Simulation summary

the alpha′-FeCo (110) surface (8.0 Å film) was studied in LDA (remark: doubtful: it includes the strain energy of another functional's geometry), where its surface energy equals 2.88 J/m².
the CoNiSi2 (110) surface (space group #26) (8.2 Å film) was studied in PBE, where its work function equals 4.46 eV.
Neutral Cl_Br in VBrCl (space group #8) (36-atom cell) was studied in HSE06, where its calculated widest gap near the Fermi level equals 3.963 eV, its calculated gap between filled and empty levels equals 3.963 eV, its net spin moment of the cell equals 0.000 μB and its largest spin moment on one atom equals 2.463 μB.
Within PBE, a neutral C interstitial in V2H (space group I41/amd) (24-atom cell) is found to have a density of states within about 0.4 eV of the Fermi level of 0.579 states/eV per atom.
cubic lanthanum oxyfluoride (space group #216) was studied in HSE06@PBE, where its calculated band gap equals 7.23 eV.
Within PBE+rVV10L, the NbCrP (001) surface (space group #62) (3.7 Å film) is found to have a magnetic moment of 0.22 μB per atom.
A free-standing 2D crystal of berndtite (tin disulfide) (space group #164) (2 layers) was studied in rev-vdW-DF2, where its electron affinity equals 5.48 eV. As measured, SnS2 (P-3m1) has an electron affinity of 4.2 eV.
Within PBEsol, β-cobalt is found to have a lattice constant a of 3.464 Å. Experimentally, it has a = 3.544 Å (β, fcc, 298 K).
The (010) surface of GeSi4C (space group Imm2) (7.3 Å film) was studied in r2SCAN, where its density of states within about 0.2 eV of the Fermi level equals 0.175 states/eV per atom.
the ordered Ga0.2Al0.8P (100) surface (space group #119) (7.8 Å film) was studied in r2SCAN (remark: doubtful: it includes the strain energy of another functional's geometry), where its surface energy equals 1.01 J/m².
NbSnS4 (space group #10) was studied in LDA (remark: doubtful: it includes the strain energy of another functional's geometry), where its formation energy equals -0.76 eV per atom.
Within PBE, Ag3O4 (silver(II,III) oxide) (space group #14) (remark: doubtful) is found to have a density of states within about 0.4 eV of the Fermi level of 0.410 states/eV per atom.
Within LAK, neutral Vac_C in HfWCN (space group #156) (36-atom cell) is found to have a density of states within about 0.4 eV of the Fermi level of 0.376 states/eV per atom.
Within PBEsol, TaNbSe8 (space group P422) is found to have a volume of 22.0 Å³ per atom.
Within PBE, a neutral Nb vacancy (next to 4 C and 2 N) in Nb2CN (space group Pmm2) (32-atom cell) is found to have a mean outward shift of the defect site's first shell of neighbours of 0.156 Å and a largest shift of a host atom of 0.194 Å.
Nb_Ta (12-fold site) in Ta3W4Mo (space group #25) (16.7% Nb) was studied in PBEsol, where its density of states within about 0.4 eV of the Fermi level equals 0.768 states/eV per atom.